## Ge_Ta in a-Ir45Ta55, site average
PBEsol on r²SCAN geometries results
remark: not checked against measurements; a learned potential made the glass; only 2 sites gave a value; sites were chosen for an easy hop of the host's atom
impurity–vacancy binding energy with a neighboring V_Ta (positive values mean attraction): -0.32 eV

## Sb on Ta's site in amorphous Ta39Al14N47, mean over sites
RPBE on r²SCAN geometries results
remark: not checked against measurements; a learned potential made the glass; some hops don't start from their lowest state; some hops differ from the host atom's; sites were chosen for an easy hop of the host's atom
impurity–vacancy binding energy with a neighboring V_Ta (positive values mean attraction): -0.23 eV
activation energy of the vacancy hop relative to that of Ta itself (difference in barriers minus vacancy binding): -0.30 eV